With HSE06 ΔSCF on r2SCAN geometries, we obtain for an As vacancy defect paired with H at an interstitial site (Vac_As–H_i) in cubic gallium monoarsenide (charge 0, atom: Ga with 3 As at 2.49 to 2.69 Å and 1 Ga at 2.79 Å, 2.0 Å from the defect) (remark: such values missed their lab check, which had only other elements; one k-point can split like atoms by about 0.3 eV) a binding-energy shift of the Ga 2p photoemission peak from its position in the defect-free material of -0.18 eV.
With r2SCAN+rVV10, we obtain for a surface Zr atom (bonded to 8 O; 1.9 Å below the adsorbate-free surface's top heavy atom) beside reacted B2H6 (rearranged) on surface-hydroxylated m-ZrO2(-111) (4.5 OH_br/nm²) (surface coverage 0.75 nm⁻²) (remark: other products may be lower) a shortest Zr–O bond length of 2.08 Å and a distance from Zr to its farthest bonded O neighbor of 2.31 Å.
Calculations on B on Ga's site next to a vacancy of Ga in wurtzite GaN (P63mc) (charge -2, spin 1/2, about C1 symmetry, nucleus: N with 1 B at 1.60 Å and 2 Ga at 1.99 to 2.00 Å, with the most spin) with DFT-HSE06 yield a p-orbital spin population in the atom's PAW sphere of 0.553 electrons.
Calculations on Y-doped wurtzite Al0.67Sc0.33N with Y on 4.17% of cation sites (zero external stress, random alloy modelled by one Al30Sc16Y2N48 SQS, no domain walls) with DFT-HSE06 (remark: not checked against measurements) yield a stiffness matrix element C11 of 301 GPa, a stiffness matrix element C12 of 149 GPa, a stiffness matrix element C13 of 133 GPa, a stiffness matrix element C33 of 194 GPa and a stiffness matrix element C44 of 103 GPa.
With PBE0-D3(BJ)//ωB97X-D3(BJ), we obtain for the product complex of the gas-phase protolysis Cu(acac)2 + HCl → Cu(acac)Cl + Hacac (doublet; Hacac: acetylacetone (enol), acac: acetylacetonate) (remark: not checked against measurements) an enthalpy at 298 K with respect to the infinitely separated reactants of -39.4 kJ mol⁻¹.
With r2SCAN-D4//ωB97X-D3(BJ), we obtain for gaseous Nb(NtBu)(NEt2) (name: (tert-butylimido)(diethylamido)niobium) (remark: not checked against measurements; a ground state's spin is unsure) an IE_v of 6.12 eV, an IE_ad (rearranged cation structure) of 5.26 eV, an EA_v of 0.46 eV, an adiabatic EA of 0.63 eV and an E(neutral) − E(anion) at the anion's equilibrium geometry of 0.71 eV.
Calculations on the dissociation of adsorbed CH3CH(CH3)OH into adsorbed CH3CH(CH2)OH and H on CO-precovered Rh(111) (9.9 CO per nm²) (surface cell area 1.01 nm²) with r2SCAN+rVV10//rev-vdW-DF2 (remark: the same calculation in rev-vdW-DF2 missed its lab check on clean surfaces' barriers; any barrier to entering the layer is left out; the slab's lower magnetic state isn't used) yield an energy of the activated complex relative to the reactant in the gas phase of -0.29 eV.
With r2SCAN+rVV10//rev-vdW-DF2, we obtain for Ir(EtCp)(cod) adsorbed on Ir(111) precovered with 3.7 NH per nm² (1.61 nm² cell, cod: 1,5-cyclooctadiene) (remark: the same calculation in rev-vdW-DF2 missed its lab check on clean surfaces; the search may have missed a lower arrangement of the layer) a chemisorption or physisorption energy (negative if bound) of -1.40 eV.
With RPBE//r2SCAN+rVV10, we obtain for initially clean bixbyite In2O3(111) after adsorption of 3.4 HCl/nm² (1.78 nm² surface cell) a surface-modification-induced change in vacuum level relative to the electrostatic potential at the slab center of 0.58 eV.
With rev-vdW-DF2 on r2SCAN+rVV10 geometries, we obtain for one Xe atom in amorphous Si40O40N18C10H14 cell representing SiOCN with 11 at.% H (at one supercell's bottleneck, ringed by 7 Si, 2 N and 5 O atoms and centred 1.79 Å from the nearest atom of the empty host, with a closest Xe–O contact of 2.66 Å) (remark: not checked against measurements; the glass is a bond-switching model) a bottleneck energy of the easiest permeation path through the glass, relative to the permeant in vacuum of 4.68 eV and an ETS − E_min for diffusion (TS: highest point of the easiest path through the glass, min: lowest-energy site) of 5.13 eV.
Calculations on TlCu2Se2 (I4/mmm, tetragonal) (relaxed using the r2SCAN functional) with r2SCAN + Boltzmann transport with a constant mean free path (remark: this method missed its lab check; so anisotropic that a polycrystal's value can lie far from the mean) yield a low-field Hall coefficient R0 for H ∥ a at T = 295 K of 1.96 ×10⁻¹⁰ m³/C, a low-field ordinary Hall coeff. (295 K, B ∥ c, n-type negative) of 3.72 ×10⁻¹⁰ m³/C and an ordinary Hall coefficient R0 in the weak-field limit at 295 K, averaged over directions (negative for electron-like carriers) of 2.55 ×10⁻¹⁰ m³/C.
With PBEsol at r2SCAN's lattice, we obtain for B on Si's site next to interstitial C in 4H-SiC (P63mc) (4H polytype, charge 0, Cs symmetry, local vibrational mode: the 3rd highest of 5) a harmonic wavenumber ν̃ of 1083 1/cm.